Simulation summary

DFT (r2SCAN) predicts that LaF3 (space group P6_3/mmc, no. 194) has a modulus of rigidity (G) of 35 GPa and a modulus of elasticity of 96 GPa. When LaF3 (P-3c1) is measured, the shear modulus is 46 GPa and the Young's modulus is 120 GPa.

r²SCAN+rVV10 gives Hg4BeSe5 (space group I-4) a modulus of rigidity (G) of 18 GPa and a modulus of elasticity of 48 GPa.

DFT (r2SCAN) gives PbOHCl (space group Pnma, no. 62) a modulus of rigidity (G) of 11 GPa and a modulus of elasticity of 30 GPa.

DFT (r2SCAN) predicts that Na2SnS3 (space group Cmc21) has a modulus of rigidity (G) of 9 GPa and a modulus of elasticity of 25 GPa.

DFT (PBEsol) gives Ba4SI3 (space group P2/c) a modulus of rigidity (G) of 14 GPa and a modulus of elasticity of 36 GPa.

DFT (r2SCAN) gives In2Te (space group P-3m1) a modulus of rigidity (G) of 16 GPa and a modulus of elasticity of 41 GPa.

DFT (r2SCAN) predicts that Hf3BN2 (space group Cmcm) has a modulus of rigidity (G) of 162 GPa and a modulus of elasticity of 399 GPa.

DFT (r2SCAN) predicts that Zr6CO2 (space group P-31m, no. 162) has a modulus of rigidity (G) of 68 GPa and a modulus of elasticity of 180 GPa.

DFT (r2SCAN) gives M-fergusonite NbLuO4 a modulus of rigidity (G) of 65 GPa and a modulus of elasticity of 172 GPa.

DFT (r2SCAN) gives Mn3Li2O7 (space group P-1, no. 2) a modulus of rigidity (G) of 54 GPa and a modulus of elasticity of 138 GPa.

DFT (r2SCAN) gives Rh2Se3 (space group Pbcn, no. 60) a modulus of rigidity (G) of 67 GPa and a modulus of elasticity of 173 GPa.

DFT (r2SCAN) gives ZnSrO2 (space group Pnma, no. 62) a modulus of rigidity (G) of 55 GPa and a modulus of elasticity of 139 GPa.

DFT (r2SCAN) gives Mn3Al4 (space group Immm) a modulus of rigidity (G) of 65 GPa and a modulus of elasticity of 150 GPa.

DFT (r2SCAN) predicts that Cd3Ni2Sc2 (space group Cmmm, no. 65) has a modulus of rigidity (G) of 30 GPa and a modulus of elasticity of 80 GPa.

DFT (r2SCAN) predicts that PbAg2S3 (space group P2_1/c, no. 14) has a modulus of rigidity (G) of 8 GPa and a modulus of elasticity of 22 GPa.

DFT (r2SCAN) predicts that TiMoC2 (space group P63/mmc) has a modulus of rigidity (G) of 220 GPa and a modulus of elasticity of 535 GPa.

DFT (r2SCAN) gives Hf2PdSb3 (space group P-4m2) a modulus of rigidity (G) of 39 GPa and a modulus of elasticity of 105 GPa.

DFT (r2SCAN) gives L21 AlTiCo2 a modulus of rigidity (G) of 123 GPa and a modulus of elasticity of 299 GPa.

DFT (r2SCAN) predicts that Sc3SnO (space group P4/mbm) has a modulus of rigidity (G) of 51 GPa and a modulus of elasticity of 132 GPa.

DFT (r2SCAN) predicts that NbNaO3 (space group Pnma, no. 62) has a modulus of rigidity (G) of 96 GPa and a modulus of elasticity of 230 GPa.

r²SCAN+rVV10 gives SnPd2Ba (space group Pmmn, no. 59) a modulus of rigidity (G) of 19 GPa and a modulus of elasticity of 50 GPa.

DFT (r2SCAN) predicts that Ta2Zr3C5 (space group R-3m, no. 166) has a modulus of rigidity (G) of 203 GPa and a modulus of elasticity of 489 GPa.

DFT (r2SCAN) predicts that GaTa2Sb3 (space group P-4m2, no. 115) has a modulus of rigidity (G) of 83 GPa and a modulus of elasticity of 205 GPa.

DFT (r2SCAN) gives La3As2Te (space group P-3m1, no. 164) a modulus of rigidity (G) of 38 GPa and a modulus of elasticity of 95 GPa.